Simulation summary

r²SCAN+rVV10 run on Sc2SiS (Cmcm), neutral Sc vacancy (7-fold site), 32-atom cell, from the pure elements finished: formation energy = 2.98 eV
DFT-HSE06 run on tetragonal calcium copper aluminum germanide (Ca₂Cu₃AlGe₄) (#115), neutral oxygen at an interstitial site, relative to the pure elements, supercell of 30 atoms (remark: doubtful: it includes the strain energy of another functional's geometry) finished: formation energy = -1.97 eV